r2SCAN+rVV10 predicts that a (101) slab of Ca4BiSbO (I4mm) (Ca-terminated, with Sb beneath and, on the other side, CaO-terminated, with Ca beneath) has a mean E_surf of 0.91 J/m^2 and a mean tensile surface stress averaged over in-plane directions of 0.0 N/m.
HSE06 hybrid DFT predicts that the (10-1) surface of GaP2O6F (C2/c) (ending in PO over GaO4F, from the bulk band edges) has an ionization potential of 11.27 eV.
HSE06 hybrid DFT predicts that V(C) in C6H4CsNO3 (P21/c) (atomic position 4e: 0.49, 0.0, 0.66) has a (0/+) donor level above the valence band of 0.99 eV and a (0/+) donor level below the conduction band of 2.79 eV.
r2SCAN+U gives the (110) surface of NbVO4 (C2/m) (ending in O over O and V, from the bulk band edges) an EA of 3.81 eV.
r2SCAN+rVV10 with HSE06 band edges predicts that F(Se) in skippenite (Bi2TeSe2) (remark: further charges may be stable) has a (-/+) transition level above the valence band of 1.13 eV and a (-/+) transition level below the conduction band of 0.06 eV.
HSE06 hybrid DFT predicts that Be on Si's site next to Sc on Si's site in 4H-SiC (P63mc) (remark: Be_Si–Sc_Si can rearrange into a lower defect) has an E_bind (> 0 is attractive) for (Be(Si)-Sc(Si))^0 from Be(Si)^0 + Sc(Si)^0 of 1.00 eV, an E_bind (> 0 is attractive) for (Be(Si)-Sc(Si))^- from Be(Si)^- + Sc(Si)^0 of 0.92 eV, an E_bind (> 0 is attractive) for (Be(Si)-Sc(Si))^2- from Be(Si)^- + Sc(Si)^- of 0.11 eV and an E_bind (> 0 is attractive) for (Be(Si)-Sc(Si))^3- from Be(Si)^2- + Sc(Si)^- of -0.81 eV.
r2SCAN meta-GGA predicts that the (0001) surface of Sc4IrZnGa2 (R-3m) (ending in Zn over Sc and, on the other side, ending in Sc over Ga) has a mean E_surf of 1.51 J/m^2 and a mean tensile surface stress averaged over in-plane directions of 0.3 N/m.
HSE06 hybrid DFT gives N on O's site next to Ti on Hf's site in monoclinic HfO2 (P21/c) (remark: the host may rearrange around N_O–Ti_Hf(+5); N_O(+5) may not be converged) an E_bind (> 0 is attractive) for (N(O)-Ti(Hf))^5+ from N(O)^5+ + Ti(Hf)^0 of 1.03 eV.
r2SCAN+rVV10 gives a self-trapped hole in C9H5CrNO4 (P21/c) an E_ST of 0.24 eV, an E_t − E_v of 0.54 eV, a strain energy of the distorted lattice of 0.30 eV and a hopping barrier of 0.11 eV.
r2SCAN with HSE06 band edges predicts that Mg(Y) in Ba2Y(CO3)2F3 (Pbcn) (remark: further charges may be stable) has a no. of unpaired e⁻ (charge 0) of 1 and a no. of unpaired e⁻ (charge -1) of 0.00.
HSE06 hybrid DFT predicts that Sn(Bi) in Bi6WO12 (R-3) has a (-/+) transition level above the valence band of 2.17 eV and a (-/+) transition level below the conduction band of 1.16 eV.
r2SCAN with HSE06 band edges gives B on Si's site in Al4SiC4 (P63mc) (remark: further charges may be stable) a zero-phonon line energy E_ZPL for capture of an electron by the defect with charge 0 of 1.46 eV, a relaxation energy E_rel (electron capture, initial charge 0) of 0.63 eV, an average vibrational quantum for electron capture by a centre of charge 0 of 65 meV, a HR factor S, lower limit (e⁻ capture, charge state 0) of 9.6, a classical barrier for electron capture by multiphonon emission at a center of charge 0 of 0.27 eV and an emission maximum assuming radiative electron capture by a center of charge 0 of 0.83 eV.